Computed values

At the DFT (PBEsol) level, Mg diffusion along the coincidence interface of Cu(111) with Ti-terminated TiN(111) (matched at 4:3 surface cells, rotated by 30°, TiN strained by -2.4% and -2.4%) (remark: the same calculation in r2SCAN missed its lab check; an idealized interface) shows a substitutional Mg energy relative to the most stable Mg site there of 0.00 eV and a relative energy of the substitutional Mg–vacancy pair on Cu sites, referenced to the most stable Mg state there of 0.81 eV.

At the DFT (r2SCAN) level, Mg diffusion in bulk fcc Al (remark: this method missed its lab check) shows a substitutional Mg energy relative to the most stable Mg site there of 0.00 eV and a relative energy of the substitutional Mg–vacancy pair on Al sites, referenced to the most stable Mg state there of 0.72 eV.